- gas-phase dissociative ionization e⁻ + tBuNHNH2 → NHtBu + NH2⁺ + 2 e⁻, parent molecule: tert-butylhydrazine: PBE0-D3(BJ)//ωB97X-D3(BJ) thermochemical threshold at 0 K 13.72 eV
- the gas-phase dissociative ionization e⁻ + InMe2(iPr) → InMe(iPr) + CH3⁺ + 2 e⁻: r2SCAN-D4//ωB97X-D3(BJ) (remark: not checked against measurements) thermochemical threshold at 0 K 12.50 eV
- gas-phase dissociative ionization e⁻ + Mo(NtBu)F → MoF⁺ + NtBu + 2 e⁻: B2GP-PLYP-D3(BJ)//ωB97X-D3(BJ) (remark: not checked against measurements) thermochemical threshold at 0 K 13.03 eV
- electron-induced dipolar dissociation of gaseous TaOBr into O⁻ and TaBr⁺: r2SCAN-D4//ωB97X-D3(BJ) (remark: not checked against measurements; a ground state's spin is unsure) thermochemical threshold at 0 K 13.99 eV
- gas-phase dissociative electron attachment e⁻ + SeH(tBu) → Se(tBu) + H⁻: CCSD(T)//ωB97X-D3(BJ) (remark: not checked against measurements) thermochemical threshold at 0 K 2.52 eV
- the gas-phase ion-pair formation e⁻ + CF2Cl → CFCl⁺ + F⁻ + e⁻: ωB97M-V//ωB97X-D3(BJ) (remark: not checked against measurements) thermochemical threshold at 0 K 10.70 eV
- gas-phase dissociative electron attachment e⁻ + CoCp(CO)(NH3) → Co(CO)(NH3) + Cp⁻: B2GP-PLYP-D3(BJ)//ωB97X-D3(BJ) (remark: not checked against measurements; the double hybrid and the other functionals disagree; a ground state's spin is unsure; spin-contaminated) thermochemical threshold at 0 K 0.12 eV
- electron-impact ion-pair formation from gas-phase GeCl₂(OH₂) producing GeCl₂⁻ and H₂O⁺: PBE0-D3(BJ)//ωB97X-D3(BJ) (remark: not checked against measurements) thermochemical threshold at 0 K 11.47 eV
- the gas-phase dissociative ionization e⁻ + HfCp(NH2) → HfCp⁺ + NH2 + 2 e⁻: CCSD(T)//ωB97X-D3(BJ) (remark: not checked against measurements; a ground state's spin is unsure) thermochemical threshold at 0 K 10.54 eV
- gas-phase dissociative ionization e⁻ + InMeBr → InMe⁺ + Br + 2 e⁻: B2GP-PLYP-D3(BJ)//ωB97X-D3(BJ) (remark: not checked against measurements) thermochemical threshold at 0 K 9.57 eV
- gas-phase electron-impact dissociative ionization In(AsH₃) + e⁻ → AsH₃⁺ + In + 2e⁻: B2GP-PLYP-D3(BJ)//ωB97X-D3(BJ) (remark: not checked against measurements) thermochemical threshold at 0 K 9.76 eV
- the gas-phase dissociative electron attachment e⁻ + MoO2ClI → MoOClI⁻ + O: CCSD(T)//ωB97X-D3(BJ) (remark: not checked against measurements; some of this molecule's thresholds have a large triples correction) thermochemical threshold at 0 K 3.89 eV
- gas-phase dipolar dissociation La(SiH₃)₃ + e⁻ → La(SiH₃)₂⁺ (rearranged) + SiH₃⁻ + e⁻: PBE0-D3(BJ)//ωB97X-D3(BJ) (remark: not checked against measurements) thermochemical threshold at 0 K 6.25 eV
- reaction W(C₆H₆)(CO)₂(g) + e⁻ → W(CO)₂⁺(g) + C₆H₆(g) + 2e⁻: B2GP-PLYP-D3(BJ)//ωB97X-D3(BJ) (remark: not checked against measurements; a ground state's spin is unsure) thermochemical threshold at 0 K 11.33 eV
- the gas-phase dissociative electron attachment e⁻ + InMe(NEt2) → In(NEt2)⁻ + CH3: r2SCAN-D4//ωB97X-D3(BJ) (remark: not checked against measurements) thermochemical threshold at 0 K 0.48 eV
- the gas-phase dissociative ionization e⁻ + (CH2SiCl2)2 → C2H3Cl4Si2 (SMILES Cl[Si]1(Cl)[CH][Si](Cl)(Cl)C1) + H⁺ + 2 e⁻, parent molecule: 1,1,3,3-tetrachloro-1,3-disilacyclobutane: B2GP-PLYP-D3(BJ)//ωB97X-D3(BJ) (remark: not checked against measurements) thermochemical threshold at 0 K 17.73 eV
- gas-phase dissociative ionization e⁻ + GaMeEt → GaEt⁺ + CH3 + 2 e⁻: ωB97M-V//ωB97X-D3(BJ) (remark: not checked against measurements) thermochemical threshold at 0 K 8.81 eV
- dissociative electron attachment to gas-phase Sn(NH₂)₃ producing Sn(NH₂)₂⁻ and NH₂: ωB97M-V//ωB97X-D3(BJ) (remark: not checked against measurements) thermochemical threshold at 0 K 1.15 eV
- appearance of Br⁺ from gaseous SnF₂Br under electron impact (co-products: SnF₂ + 2 e⁻): CCSD(T)//ωB97X-D3(BJ) (remark: not checked against measurements) thermochemical threshold at 0 K 12.67 eV
- gas-phase dissociative ionization e⁻ + AlMe(CF3) → AlMe⁺ + CF3 + 2 e⁻: ωB97M-V//ωB97X-D3(BJ) (remark: not checked against measurements) thermochemical threshold at 0 K 9.54 eV
- the gas-phase dissociative ionization e⁻ + Ga(MeCp)Me2 → Ga(MeCp)Me⁺ + CH3 + 2 e⁻: B2GP-PLYP-D3(BJ)//ωB97X-D3(BJ) (remark: not checked against measurements) thermochemical threshold at 0 K 8.33 eV
- the gas-phase ion-pair formation e⁻ + BCl2(NMe3) → BCl(NMe3)⁺ + Cl⁻ + e⁻: PBE0-D3(BJ)//ωB97X-D3(BJ) (remark: not checked against measurements) thermochemical threshold at 0 K 6.87 eV
- gas-phase ion-pair formation e⁻ + C7F8 → C7F7⁺ (SMILES F[C](F)c1c(F)c(F)c(F)c(F)c1F) + F⁻ + e⁻, parent molecule: octafluorotoluene: ωB97M-V//ωB97X-D3(BJ) (remark: not checked against measurements) thermochemical threshold at 0 K 9.21 eV
- gas-phase dissociative ionization e⁻ + WCp(CO)2(NO) → WCp(CO)(NO)⁺ + CO + 2 e⁻: r2SCAN-D4//ωB97X-D3(BJ) (remark: not checked against measurements) thermochemical threshold at 0 K 10.02 eV